4H-SiC(112̄0) with hydrogen surface termination, neutral O atom on C's site, 1.07 nm² supercell / r²SCAN+rVV10 (remark: includes a rearrangement of the surface; charges from the smooth valence density) / Bader charge of the O atom (in the top atomic layer) -1.46 e / Bader charge of the O atom (in the second atomic layer) -1.67 e / Bader charge of the O atom (in the fourth atomic layer) -1.71 e